First-principles data

Crystal  System  Functional  Remark  Result
Si0.5Ge0.5(100)-(2×1):H with one H per dimer atom  surface Si atom (bonded to 3 Ge, and to B of the adsorbate; level with the adsorbate-free surface's top heavy atom) beside the adsorbed product of the step Si-H* + BCl3 → Si-BCl2* + HCl, adsorbed at an areal density of 0.82/nm²  r2SCAN ΔSCF on r2SCAN+rVV10 geometries  its lab check passed, but had no case like this; one random arrangement of the alloy; the product may have lower forms  Si 2p3/2 core-level binding energy (CLBE, from the surface's pre-adsorption vacuum level, aligned to one measured peak) 103.93 eV; XPS chemical shift of Si 2p3/2 from the substrate component -0.03 eV; Si 2p3/2 core-level shift excluding final-state screening, relative to the same line of the substrate -0.16 eV; core-hole screening contribution to the Si 2p3/2 BE shift relative to the substrate signal 0.13 eV
β-Si3N4 (0001) with surface densities of 6.0 nm⁻² for NH2 and 6.0 nm⁻² for NH  Si atom (in H8NSi3; bonded to 3 H and N; one of 2 alike) of the adsorbed product of the step N-H* + SiH3(NSi2H6) → N-SiH2(NSi2H6)* + H2, adsorbed at an areal density of 0.67/nm²  PBEsol ΔSCF on r2SCAN+rVV10 geometries  its lab check passed, but had no case like this; the product may have lower forms  Si 2p3/2 core-level binding energy (CLBE, from the surface's pre-adsorption vacuum level, aligned to one measured peak) 105.59 eV; XPS chemical shift of Si 2p3/2 from the substrate component 1.04 eV